{"compound": "Ru2Co2Ni5", "space_group": "C2/m, no. 12", "method": "MACE-MPA-0 (machine-learned potential)", "remark": "without LO-TO splitting", "highest zone-center phonon frequency [cm⁻¹]": 230}
{"compound": "Sn5SSe3Te", "space_group": "I4mm, no. 107", "system": "at 0.5 gigapascals", "method": "HSE06", "calculated band gap [eV]": 0.18}
{"compound": "Cu3AuAg2Zn8", "space_group": "Pm, no. 6", "method": "PBEsol", "remark": "doubtful: the cell's symmetry or starting geometry may have kept it from a lower structure", "volume [Å³ per atom]": 14.6}
{"compound": "MnCoZn4", "space_group": "Immm, no. 71", "system": "with the lattice vectors of MnRuZn4", "method": "r2SCAN", "density of states within about 0.2 eV of the Fermi level [states/eV per atom]": 0.348, "spin polarisation near the Fermi level [%]": -36.60, "largest spin moment on one atom [μB]": 3.906}